Within rev-vdW-DF2, the band of the antisymmetric C-H stretch of CH3 bonded to N (the higher in wavenumber of 2 such; 6 modes per cell) at the reacting site after the step Zr-O-H* + Hf(NMe2)4 → Zr-O-Hf(NMe2)3* + HNMe2 (earlier: ZrCl4 binds at O-H and loses Cl as HCl, then H2O replaces the grafted group's Cl with OH, releasing HCl (three times)) on α-cristobalite SiO2(101) surface with 4.9 single silanol groups per nm² (lateral cell size 1.6 nm²) (remark: the product may have lower forms) is found to have a mean length of the stretching bonds of 1.103 Å.

Within rev-vdW-DF2, the band of the Ir-H stretch of IrH bonded to 9 Ir and Si (one mode per cell) at the reacting site after the step SiH3* → SiH2* + H* (earlier: SiH4 dissociates at its bond to H) on clean Ir(111) (lateral cell size 1.0 nm²) (remark: one H had left the Si atom beforehand, which the equation doesn't show; the product may have lower forms) is found to have a mean length of the stretching bonds of 1.617 Å.

Within rev-vdW-DF2, the band of the O-H stretch of hydrogen-bonded OH bonded to two Hf (the highest in wavenumber of 3 such; one mode per cell) at the reacting site after the step O-H* + TiCl4 → O-TiCl3* + HCl on hydroxylated (-111)-oriented monoclinic HfO2 surface with 2.3 × 10¹⁴ terminal and 2.3 × 10¹⁴ bridging OH per cm² (lateral cell size 1.3 nm²) (remark: the product may have lower forms) is found to have a mean length of the stretching bonds of 0.986 Å.

The band of the antisymmetric Si-C stretch of CH3 bonded to Si (mixed with the rock of CH3 bonded to Si; one mode per cell) at the reacting site after the step O-H* + SiMe3(NMe2) → O-SiMe3* + HNMe2 on hydroxylated α-Al2O3(1-102) (4.1 terminal OH/nm², 4.1 bridging OH/nm²) (lateral cell size 1.2 nm²) was studied in r²SCAN+rVV10 (remark: the product may have lower forms), where its mean length of the stretching bonds equals 1.867 Å, its Cartesian force constant between the bond's two atoms (along the bond) equals 14.8 eV/Å² and its share of the named motion in the band equals 53 %.

Within r²SCAN+rVV10, the band of the Si-H stretch of SiH bonded to three Si (2 modes per cell) beside the reacting site before the step SiH2Cl2(g) → SiH2Cl* + Cl* (at two bonded surface atoms (bare Ge and bare Ge)) on otherwise H-terminated Si(110) (lateral cell size 1.3 nm²) is found to have a mean length of the stretching bonds of 1.496 Å and a Cartesian force constant between the bond's two atoms (along the bond) of 15.7 eV/Å².

The band of the O-H stretch of hydrogen-bonded OH bonded to two Zn (one mode per cell) at the reacting site after the step O-H* + Si(OEt)4 → O-Si(OEt)3* + EtOH on amorphous InGaZnO4 with 6.9 OH per nm² (1.2 nm² cell) was studied in PBEsol (remark: one small patch, and a learned potential made the glass; the product may have lower forms), where its mean length of the stretching bonds equals 0.991 Å.

The band of the C-H stretch of CH3 bonded to N (the lower in wavenumber of 2 such; 2 modes per cell) at the reacting site before the step NMe2* + H* → HNMe2 (earlier: HNMe2 dissociates at a bond to H) on clean Rh(111) (lateral cell size 1.0 nm²) was studied in r²SCAN+rVV10, where its mean length of the stretching bonds equals 1.106 Å and its Cartesian force constant between the bond's two atoms (along the bond) equals 25.5 eV/Å².

Within rev-vdW-DF2, the band of the Si-P stretch of PH2 bonded to Si (mixed with the motion of the slab's own bonds; one mode per cell) at the reacting site after the step PH3(g) → PH2* + H* (at the two atoms of one dimer (bare Si and bare Si)) on clean Si0.25Ge0.75(001)-2×1 (2.5 nm² cell) (remark: the product may have lower forms) is found to have a mean length of the stretching bonds of 2.287 Å.

The band of the symmetric N-H stretch of NH2 bonded to Si (2 modes per cell) at the reacting site before the step N-H* + SiMe3(NMe2) → N-SiMe3* + HNMe2 on amorphous Si3N4 with 4.3 NH2 and 4.3 NH per nm² (1.2 nm² cell) was studied in rev-vdW-DF2 (remark: one small patch, and a learned potential made the glass), where its mean length of the stretching bonds equals 1.022 Å.

Within PBEsol, the band of the symmetric C-H stretch of CH2 bonded to C and Zn (one mode per cell) at the reacting site after the step ZnEt2 → ZnEt* + Et* on clean Mo(110) (lateral cell size 1.1 nm²) (remark: the product may have lower forms) is found to have a mean length of the stretching bonds of 1.106 Å.

Within PBEsol, the band of the symmetric C-H stretch of CH2 bonded to N and Ru (mixed with the symmetric C-H stretch of CH3 bonded to N; one mode per cell) at the reacting site after the step NMe2* → MeN=CH2* + H* (earlier: NMe2 is adsorbed alone) on clean Ru(0001) (lateral cell size 1.0 nm²) (remark: the product may have lower forms) is found to have a mean length of the stretching bonds of 1.110 Å.

Within PBEsol, the band of the antisymmetric C-H stretch of CH3 bonded to N (the lower in wavenumber of 2 such; 2 modes per cell) at the reacting site after the step Hf(NMe2)4 → Hf(NMe2)3* + NMe2* on bare Ge(100), with buckled dimers (p(2×2)) (1.3 nm² cell) (remark: another conformer than in r2SCAN+rVV10; the product may have lower forms) is found to have a mean length of the stretching bonds of 1.112 Å.